Calculated properties

Crystal, Space group, System, experimental value, Method, Remark, Result
MgB, R-3m, -, -, r2SCAN meta-GGA, -, volume 12.6 Å^3/atom
Ti3Nb2, I4/mmm, "(001) surface, 14.5 Å film", -, r²SCAN+D3(BJ), -, WF 3.36 eV
Ca3PClI2, No. 123, -, -, r2SCAN meta-GGA, -, formation energy -1.89 eV per atom
Sr4SiGeF16, C2/m, -, -, PBEsol+D3, -, CBM effective mass 0.77 mₑ
Ca2AlTaO6 (calcium aluminum tantalum oxide), No. 14, "(010) slab, 8.1 Å slab", -, GGA-PBEsol, -, ionization potential (IP) 5.95 eV
intermetallic SrMg6La5, No. 71, "(100) slab, 8.3 Å slab", -, r2SCAN meta-GGA, -, electronic density of states near the Fermi level (within about 0.2 eV) 1.052 states/eV per atom
AcCuF6, R-3m, -, -, HSE06 hybrid DFT, -, a-axis length 7.161 Å; c-axis lattice parameter 6.885 Å; density ρ 6.592 g/cm³; mean nearest-neighbor separation 1.978 Å; minimum distance between any two atoms 1.879 Å
MgB4 (magnesium tetraboride), No. 62, "point defect Sc_Mg, on 1 of 8 sublattice sites", -, r2SCAN meta-GGA, -, a-axis length 5.400 Å; lattice parameter b 4.375 Å; c-axis lattice parameter 7.523 Å; avg. dopant–NN distance (5 neighbors) 2.486 Å; change in cell volume per atom 0.059 %
TiFeH, Pmma, -, -, HSE06 hybrid DFT, "doubtful: the cells may be in different spin or electronic states, so their differences needn't come from the stated change", electronic density of states near the Fermi level (within about 0.4 eV) 0.314 states/eV per atom
Rh, Fm-3m, "Co substituting for Rh, 1 in 27", -, DFT-LDA, doubtful: it includes the strain energy of another functional's geometry, substitution energy 0.36 eV
rocksalt neptunium nitride, -, -, ordered moment = 1.4 μB (for Np), r2SCAN meta-GGA, -, electronic density of states near the Fermi level (within about 0.4 eV) 0.932 states/eV per atom; spin polarization near the Fermi level 61.33 %; largest single-site spin moment (m_max) 3.092 μ_B
ScPd2Cu, I4/mmm, -, -, GGA-PBEsol, -, volume 14.8 Å^3/atom
intermetallic Ti4RuNi3, No. 123, "point defect Pt_Ni (site 2 of 3), on 1 of 12 sublattice sites", -, AM05, -, electronic density of states near the Fermi level (within about 0.4 eV) 1.213 states/eV per atom
intermetallic RhNiCu2, No. 166, "(11-20) slab, 3.9 Å slab", -, r2SCAN meta-GGA, -, theoretical bandgap energy 0.00 eV
WMoS3Se, P-1, "Ta substituting for Mo, 1 in 4", -, optPBE-vdW, -, theoretical widest DOS gap near the Fermi level EF 0.571 eV; theoretical highest occupied to lowest unoccupied eigenvalue gap 0.000 eV
RbCr5S8 (rubidium chromium sulfide), No. 12, -, -, r2SCAN meta-GGA, doubtful: it includes the strain energy of another functional's geometry, formation energy -1.13 eV per atom
La2Sc4Ge3O2, No. 139, "(101) slab, 12.6 Å slab", -, GGA-PBEsol, -, electronic density of states near the Fermi level (within about 0.2 eV) 0.695 states/eV per atom
NiAsO4, No. 109, -, -, r2SCAN meta-GGA, -, volume 9.2 Å^3/atom
Rb2Mg2BiAs (rubidium magnesium bismuth arsenide), No. 74, -, -, CAM-B3LYP, doubtful: it includes the strain energy of another functional's geometry, excess enthalpy over a mechanical mixture of P4/nmm RbMgAs and P4/nmm RbMgBi 14.80 meV/atom
Cd2HgSSe2, No. 119, "(100) slab, 4.3 Å slab", -, HSE06 hybrid DFT, -, ionization potential (IP) 6.03 eV
intermetallic FeOs2RuAl8, No. 6, -, -, rMGGAC, -, magnetic moment per atom 0.13 μB/atom
AuCu2Sn3, P-3m1, "neutral Au interstitial, 36-atom cell, from the pure elements", -, HSE06 hybrid DFT, doubtful: it includes the strain energy of another functional's geometry, ΔEf 0.27 eV
intermetallic IrPd2Sn4, -, "(10-11)-oriented film, ~11 Å thick, indexed on the ordered crystal's axes, outermost Sn replaced by Ga", -, GGA-PBEsol, -, mean nearest-neighbor separation 2.596 Å; thickness between the outermost atoms 8.138 Å; shortest interatomic distance between a substituted site and the remainder of the film 2.498 Å
Co7Ga, Fm-3m, "Al substituting for Ga, 1 in 4", -, r2SCAN meta-GGA, -, electronic density of states near the Fermi level (within about 0.4 eV) 0.762 states/eV per atom; spin polarization near the Fermi level -63.83 %; total spin moment ms of the cell 47.47 μ_B; largest single-site spin moment (m_max) 1.917 μ_B